{"compound": "Ca₂AuGe₂", "space_group": "C2/m, #12", "system": "(010) surface plane, 8.9 Å film", "method": "PET-MAD-S 1.6 (machine-learned potential)", "γ_surf [J/m^2]": 1.05}
{"compound": "molybdenum hemicarbide", "space_group": "Pbcn, #60", "method": "DFT-HSE06", "density of states N(E) averaged over approximately E_F ± 0.4 eV [states/eV per atom]": 0.426}
{"compound": "Sc₈InS₄", "space_group": "I4/m, #87", "system": "Scᵢ×, 26-atom cell, from the pure elements", "method": "DFT-r2SCAN", "ΔE_f [eV]": 3.01}
{"compound": "Nb₂CoNi₃", "space_group": "P6₃/mmc, #194", "system": "Fe_Co, 1 in 6", "method": "DFT-PBEsol", "remark": "doubtful", "total spin moment per cell [Bohr magnetons]": 4.842}
{"compound": "gallium orthoniobate", "space_group": "C2/m, #12", "system": "Pb_Ga, 1 in 6", "method": "r2SCAN0", "theoretical widest gap in the density of states around E_F [eV]": 2.584, "theoretical HOMO-LUMO energy gap ΔE_HL [eV]": 2.130, "total spin moment per cell [Bohr magnetons]": 1, "largest atomic spin magnetic moment [Bohr magnetons]": 0.213}
{"compound": "LiZrPdAl", "space_group": "F4̄3m, #216", "system": "Mg_Li, 1 in 8", "method": "DFT-r2SCAN", "lattice parameter along the a axis [Å]": 6.366, "average of the 8 shortest interatomic distances from the doping site [Å]": 2.803, "change in average atomic volume [%]": 1.278}
{"compound": "AuInSn2", "space_group": "R3m", "system": "(11-20) surface, 8.7 Å film", "method": "rMS-RPBEl", "remark": "doubtful: it includes the strain energy of another functional's geometry", "γ_surf [J/m^2]": 0.36}
{"compound": "Mg₄Ag₃Sn", "space_group": "R3̄m, #166", "system": "Va_Sn×, 32-atom cell", "method": "TM", "density of states N(E) averaged over approximately E_F ± 0.4 eV [states/eV per atom]": 0.309}
{"compound": "LiFePb2O6", "space_group": "C2/c", "method": "DFT-HSE06", "remark": "not the ground state", "largest atomic spin magnetic moment [Bohr magnetons]": 4.132}
{"compound": "CaZnSn", "space_group": "Pnma", "system": "(001) surface, 7.9 Å film", "method": "r2SCAN+SOC", "remark": "doubtful: it includes the strain energy of another functional's geometry", "γ_surf [J/m^2]": 0.89}
{"compound": "Th3Sb4", "space_group": "I-43d", "system": "neutral Sb vacancy, 28-atom cell", "method": "DFT-r2SCAN", "mean radial displacement of the defect's first coordination shell (positive outward) [Å]": 0.021, "maximum host-atom displacement [Å]": 0.200}
{"compound": "VNi₂Al₃", "space_group": "P4/mmm, #123", "system": "Nᵢ×, 24-atom cell", "method": "DFT-HSE06", "density of states N(E) averaged over approximately E_F ± 0.4 eV [states/eV per atom]": 0.259}
{"compound": "NbPt", "space_group": "Pmma", "method": "r2SCAN+SOC", "density of states N(E) averaged over approximately E_F ± 0.2 eV [states/eV per atom]": 0.824, "average v_F [10⁵ m/s]": 4.049}
{"compound": "metallic silver", "system": "(311) surface plane, 15.9 Å film", "method": "DFT-r2SCAN", "γ_surf [J/m^2]": 1.09, "lab value": "Ag (Fm-3m): mean surface energy = 1.14 J/m² (crystal-vapor)"}
{"compound": "Ni₃Pd₃InSn", "space_group": "Pm, #6", "method": "OFR2", "remark": "doubtful: it includes the strain energy of another functional's geometry", "enthalpy of formation [eV/atom]": -0.25}
{"compound": "2Ha-tantalum(IV) selenide", "system": "Nb_Ta, 1 in 8", "method": "HSE06+D3(BJ)", "remark": "doubtful: the cells may differ in a second way, such as a distortion that only some of them made, so their differences needn't come from the stated change", "energy of substitution [eV]": -0.27}
{"compound": "MoSn₄S₁₀", "space_group": "C2/m, #12", "method": "r2SCAN+rVV10", "V/N [Å³ per atom]": 22.4}
{"compound": "BaCoSi₂", "space_group": "Pmmn, #59", "system": "(100) surface plane, 3.9 Å film", "method": "vdW-DF3-opt1", "E_vac − E_F [eV]": 2.70}
{"compound": "Nb₄IrPd₃Si₄", "space_group": "Pm, #6", "system": "Va_Si× (site 4 of 4), 24-atom cell, from the pure elements", "method": "DFT-PBEsol", "ΔE_f [eV]": 3.22}
{"compound": "Fr2PdBr6", "space_group": "Fm-3m", "system": "(111) surface, 12.4 Å film", "method": "r2SCAN+D3(BJ)+SOC", "theoretical E_g [eV]": 1.19}
{"compound": "Hf₂TiNi₂", "space_group": "Immm, #71", "system": "(001) surface plane, 12.6 Å film", "method": "DFT-PBEsol", "density of states N(E) averaged over approximately E_F ± 0.2 eV [states/eV per atom]": 1.283}
{"compound": "PdGeTe", "space_group": "P2₁3, #198", "system": "Va_Pd×, 24-atom cell, from the pure elements", "method": "r2SCAN+rVV10", "remark": "doubtful: it includes the strain energy of another functional's geometry", "ΔE_f [eV]": 2.22}
{"compound": "Ag2GeS3", "space_group": "Cc", "system": "(010) surface, 18.1 Å film", "method": "r2SCAN+D3(BJ)-ATM", "ionization energy [eV]": 6.00}
{"compound": "Pt₈Ni", "space_group": "I4/mmm, #139", "system": "(001) surface plane, 3.9 Å film", "method": "DFT-HSE06", "density of states N(E) averaged over approximately E_F ± 0.2 eV [states/eV per atom]": 0.504, "spin polarisation near the Fermi level [%]": 1.18, "largest atomic spin magnetic moment [Bohr magnetons]": 1.585}
{"compound": "Cu₂HgGeS₃Te", "space_group": "Cm, #8", "system": "(010) surface plane, 11.9 Å film", "method": "optB88-vdW", "remark": "doubtful: it includes the strain energy of another functional's geometry", "γ_surf [J/m^2]": 0.50}
{"compound": "HfPd₅Cu₂", "space_group": "I4/mmm, #139", "method": "DFT-PBEsol", "density of states N(E) averaged over approximately E_F ± 0.2 eV [states/eV per atom]": 0.196, "G_Hill [GPa]": 75.29, "isotropic Young's modulus in the Voigt–Reuss–Hill (VRH) scheme [GPa]": 199.9, "elastic modulus C11 [GPa]": 288.2, "elastic modulus C12 [GPa]": 122.5, "elastic modulus C13 [GPa]": 172.6}
{"compound": "YAu2GaAl", "space_group": "P4/nmm", "system": "neutral Al vacancy, 30-atom cell", "method": "DFT-PBEsol", "density of states N(E) averaged over approximately E_F ± 0.4 eV [states/eV per atom]": 0.507}
{"compound": "LiAlPb₂O₆", "space_group": "R3, #146", "system": "Va_Pb× (site 1 of 2), 40-atom cell", "method": "mTASK", "total spin moment per cell [Bohr magnetons]": 4, "largest atomic spin magnetic moment [Bohr magnetons]": 0.721}
{"compound": "HfZrIr4Zn2", "space_group": "P4/mmm", "system": "neutral Hf-on-Zr antisite, 32-atom cell, from the pure elements", "method": "r2SCAN+SOC", "ΔE_f [eV]": -0.30}
{"compound": "Hf₅ZrMnZn₅", "space_group": "Imm2, #44", "method": "DFT-r2SCAN", "enthalpy of formation [eV/atom]": -0.22}
{"compound": "La₅Zn₂Te", "space_group": "I4/mcm, #140", "system": "Zn_Te×, 32-atom cell, from the pure elements", "method": "DFT-HSE06", "remark": "doubtful: it includes the strain energy of another functional's geometry", "ΔE_f [eV]": 2.92}
{"compound": "ordered Ga₀.₂₅Al₀.₇₅As₀.₇₅Sb₀.₂₅", "space_group": "Amm2, #38", "system": "In_Ga, 12.5% In", "method": "DFT-HSE06", "theoretical widest gap in the density of states around E_F [eV]": 0.927, "theoretical HOMO-LUMO energy gap ΔE_HL [eV]": 0.927}